First-principles data

Ca₄Bi₂As (I4/mcm) by DFT (PBE) -> volume 31.0 Å³ per atom
NaSrCrF₆ (P2₁/c) by r²SCAN+U (remark: the magnetic order is undecided) -> magnetic moment per atom 0.33 μB/atom
Na₂AuAs (Cmcm) by r²SCAN+rVV10 -> mass density 6.01 g/cc, formation energy ΔE_cp relative to the most competing phases -76 meV atom⁻¹, E_coh per atom 2.84 eV/atom
TeOF₂ (P4₁), gap: HSE06, wavelength: 589, thickness: 500 by r²SCAN+rVV10 -> theoretical Kane parameter E_p for the transition across the lowest direct bandgap 1.24 eV
YbTaON₂ (Pnma) by r2SCAN meta-GGA -> volume 12.0 Å³ per atom
RuOF₂ (C222₁) by r2SCAN meta-GGA -> largest atom-resolved magnetic moment 0.69 Bohr magnetons, net magnetization 0.00 T, absolute spin polarisation at the Fermi level 0.0 %, E(lowest non-FM order) − E(FM) -16.8 meV per magnetic atom
KAlSiO₄ (P6₃) by r2SCAN meta-GGA -> theoretical smallest valence-to-conduction band separation at the same k-point 5.34 eV
Ag2WS4 (I-42m) by HSEsol -> theoretical band gap 2.13 eV